crystal; symmetry; case; method; remark; result
interstitial F defect in the near-interface region of model 2 of the SiO2/Si(001) stack; -; Δz = 1.3 Å into Si from interface 1, 2 Si bonded in the +1 state, 1 Si in the -1 state; HISS; "one site in one model; shallow levels aren't counted; includes a wider rearrangement of the stack; its rebonding leaves an atom further out short of a bond; the defect moves or rebonds away from this site; its depth differs with its charge"; "thermodynamically stable charge state with the Fermi level at the Si valence band maximum 1 e; equilibrium defect charge for the Fermi level at EC of Si -1 e"
cubic Rh; #225; magnesium atoms randomly occupying rhodium lattice sites, concentration of 12.0 per 100 host sites; DFT (PBEsol); -; "shortest Mg–Mg distance 2.70 angstrom; closest Mg···Rh contact 2.63 angstrom; shortest Rh–Rh distance 2.59 angstrom"